When a freestanding (001)-oriented tetragonal HfO₂ (P42/nmc) thin film with a thickness of 12 cation layers (orientation given in the axes of a 3.6 × 3.6 × 5.2 Å cell, both faces clean) is calculated with r²SCAN+rVV10 (remark: not checked against measurements; the k-mesh can miss a band edge), the electron affinity E_vac − E_C (bulk E_C, avg. of both faces) is 3.22 eV.
We ran one-shot HSE06 on r²SCAN+rVV10 orbitals and geometries on an isolated slab with 6 metal-atom layers built from bulk P21/c ZrO₂ in the (100) orientation (in-plane lattice constants optimized, areas taken before relaxation, unpassivated) (remark: not checked against measurements; the k-mesh can miss a band edge) and found that its electron affinity E_vac − E_C (bulk E_C, avg. of both faces) is 3.21 eV.
We ran one-shot HSE06 on r²SCAN+rVV10 orbitals and geometries on a freestanding (001)-oriented tetragonal Hf₀.₅Zr₀.₅O₂ (P42/nmc) thin film with a thickness of 3 cation layers (Miller indices referred to a 3.6 × 3.6 × 5.2 Å cell, alternating Hf and Zr planes, clean surface) (remark: not checked against measurements; the k-mesh can miss a band edge) and found that its electron affinity E_vac − E_C (bulk E_C, avg. of both faces) is 2.67 eV.